Calculated properties

Crystal, Space group, Case, Functional, Remark, Result
aqueous oxidation of the Si-Sb bond of SiH2(OH)-SbH2 (a cluster model of antimony-doped silicon) by HO2⁻, -, "stepwise oxidation mechanism, 3 additional explicit waters, etchant concentration 1 mol/L", ωB97M-V/C-PCM//B3LYP-D4, this method missed its lab check, "overall free-energy barrier ΔG‡ (25 °C, largest climb from the reactants or any earlier minimum, even an off-pathway one) 55.8 kJ mol⁻¹; log₁₀(k_TST/s⁻¹) per bond (25 °C, [etchant] = 1 M) 3.0"
the aqueous cleavage of the Ge-O bond of GeF3-OSiH3 (a cluster model of SiGe's oxide) by HF, -, "3 further explicit waters, etchant at 1 mol/L, associative path", LC-ωPBE-D3(BJ)/SMD//B3LYP-D4, this method missed its lab check, ΔG of the first intermediate (adduct) vs. separated reactants at 25 °C -21.8 kJ mol⁻¹; Gibbs free energy of TS2 (Ge–O bond formation with H transfer) relative to the separated reactants at 25 °C -13.6 kJ mol⁻¹
thermal atomic layer deposition of TiSi2 from TiCl4 followed by SiH3N(CH3)2 on the Si/Ti-terminated (131) surface of C54-TiSi2 (indexed with a < b < c), -, "doses: 10 Pa for 2 s then 100 Pa for 10 s, with 5 s purges", a mean-field microkinetic model on RPBE//rev-vdW-DF2 (worse than guessing on published processes), "this model missed its lab check; some by-products' volatility is assumed; saturation is unsure, as dense layers rebuild the surface", "ALD window lower temperature limit, 50–400 °C scan 350 °C"
rhombohedral LaAlO3, "R-3c, rhombohedral", "nickel-for-aluminum substitution (Ni_Al), M_tot = 1 μ_B at q = 0, M_tot = 2 μ_B at q = -1", DD-r²SCAN, such values missed their lab check, vertical emission energy for recombination of a conduction band electron with the defect in charge state 0 3.16 eV; vertical electron photoionization energy of the defect in charge state -1 5.67 eV; vertical photoluminescence energy for hole capture at charge -1 0.57 eV; vertical absorption energy for exciting a valence band electron to the defect at charge 0 3.09 eV